Calculations on YInCl6 (space group C2) with rev-vdW-DF2 yield a median optical transition energy of 8.172 eV.
Calculations on CrCdO6I (space group P-31c) with PET-OMat-S (machine-learned potential) yield a Hill-averaged shear modulus GH of 48.03 GPa, a polycrystalline Young's modulus (Hill) of 125.4 GPa, a highest zone-center phonon frequency of the computed cell of 678.9 1/cm, a total energy with respect to the P312-ordered phase of -2.170 meV/atom, a Poisson's ratio (Hill) of 0.305 and a polycrystalline longitudinal sound velocity of 5.518 km/s.
Calculations on Mg5Sn2 (space group C2/m, No. 12) with PBEsol yield a mean atomic volume of 22.5 Å³ per atom.
Calculations on Y4SiPTeSe (space group Imma, No. 74) (C2/m order with 100% unlike pairs) with LDA (remark: doubtful: it includes the strain energy of another functional's geometry) yield a ΔEf of -1.43 eV atom⁻¹.